First-principles data

CsSc16Te20 (C2/m, no. 12)
functional: r²SCAN+rVV10
theoretical electronic band gap: 0.0 eV

Sr10V6O25 (P-6, no. 174)
functional: HSE06
theoretical electronic band gap: 3.5 eV

Pt2NiAl (P4/mmm, no. 123)
functional: r²SCAN+rVV10
theoretical electronic band gap: 0.0 eV

PbO (Cmcm, no. 63)
functional: HSE06
theoretical electronic band gap: 2.6 eV
expt.: PbO (phase not stated): band gap 2.0 eV (indirect)

InTaF6 (Ia-3, no. 206)
functional: HSE06
theoretical electronic band gap: 4.6 eV

beta-Mg3As2 (P-3m1, no. 164)
functional: HSE06
theoretical electronic band gap: 1.5 eV
expt.: Mg3As2 (cubic, Ia-3): band gap 2.6 eV

CdIn2SiP4 (I-4, no. 82)
functional: an optimally tuned hybrid with spin-orbit coupling
theoretical electronic band gap: 1.7 eV

HfW4Te8 (F-43m, no. 216)
functional: HSE06
theoretical electronic band gap: 1.4 eV

Na2Mo3Se4 (P-1)
functional: HSE06
theoretical electronic band gap: 1.8 eV

Li2Sn3O7 (P-1, no. 2)
functional: G0W0 with spin-orbit coupling
theoretical electronic band gap: 4.7 eV

HfZr3O8 (P1)
functional: HSE06
theoretical electronic band gap: 5.5 eV

Mg31Pd2Zr15O64 (Pm, no. 6)
functional: r²SCAN
theoretical electronic band gap: 1.0 eV

PbMg3Be8Te12 (P1, no. 1)
functional: HSEsol
theoretical electronic band gap: 1.3 eV

Mg2RuO4 (P4122)
functional: HSE06
theoretical electronic band gap: 1.1 eV

K2C2O4·H2O (C2/c, no. 15)
functional: HSE06
theoretical electronic band gap: 5.3 eV

RbZnAlF6 (Pnma, no. 62)
functional: r²SCAN+rVV10
theoretical electronic band gap: 5.8 eV

LiCdInI3Br (Pnma, no. 62)
functional: HSE06
theoretical electronic band gap: 2.6 eV

Hf6N2Te (C2221, no. 20)
functional: r²SCAN
theoretical electronic band gap: 0.0 eV

ZrTaRu2 (P4/mmm, no. 123)
functional: HSEsol
theoretical electronic band gap: 0.0 eV

MgAl2O4 spinel (Fd-3m, no. 227)
functional: evGW0
theoretical electronic band gap: 9.1 eV

Li3CdAsSe (R-3m)
functional: G0W0 with spin-orbit coupling
theoretical electronic band gap: 1.9 eV

Na3Mo8N12 (C2/m, no. 12)
functional: HSE06
theoretical electronic band gap: 0.0 eV

Ta2O5 (I-4m2, no. 119)
functional: HSE06
theoretical electronic band gap: 0.9 eV
expt.: Ta2O5 (phase not stated): band gap 4.2 eV (300 K)

Ca2AuN (Cmcm)
functional: r²SCAN
theoretical electronic band gap: 0.0 eV

RbBiSe2 (R-3m, no. 166)
functional: HSE06
theoretical electronic band gap: 1.7 eV

K3CuSnSi3 (Pmn21)
functional: r²SCAN
theoretical electronic band gap: 1.1 eV

YV3O6 (C2/m)
functional: HSE06
theoretical electronic band gap: 2.5 eV

Ba2Ca(O2)3 (C2/c, no. 15)
functional: r²SCAN
theoretical electronic band gap: 2.7 eV

SrCu2GeS4 (P3121, no. 152)
functional: HSE06
theoretical electronic band gap: 2.5 eV
expt.: SrCu2GeS4 (trigonal): band gap 2.8 eV

Co4SnSb12 (Im-3)
functional: r²SCAN
theoretical electronic band gap: 0.0 eV

NaAgBeGeO4 (Pc, no. 7)
functional: HSE06
theoretical electronic band gap: 3.2 eV

LiGeSi7 (P-43m, no. 215)
functional: HSE06
theoretical electronic band gap: 0.0 eV